Simulation summary

At the DD-r²SCANH level, a neutral As-on-In antisite defect (next to 2 As and 2 Sb) in orthorhombic Al5 As1 In2 Sb6 (space group Imm2, no. 44) (28-atom cell) shows a calculated widest gap near the Fermi level of 0.597 eV and a calculated gap between filled and empty levels of 0.597 eV.
At the v2-sregTM level, a (100)-oriented tetragonal Au1 Ga2 Ir1 La1 surface (space group P4/nmm, no. 129) (6.4 Å film) shows a work function of 3.96 eV.
At the DFT-HSE06 level, Pd at the Al position (site 3 of 3) in hexagonal Al5 Mo1 (space group P6$_3$22, no. 182) (1 in 40) shows a density of states within about 0.4 eV of the Fermi level of 0.165 states/eV per atom.
According to DFT-r2SCAN, neutral interstitial Tl in trigonal Ag1 F6 Rh1 Tl1 (space group P312, no. 149) (27-atom cell) has a density of states within about 0.4 eV of the Fermi level of 0.442 states/eV per atom, a spin polarisation near the Fermi level of -51.05 %, a net spin moment of the cell of 2 μB and a largest spin moment on one atom of 0.373 μB.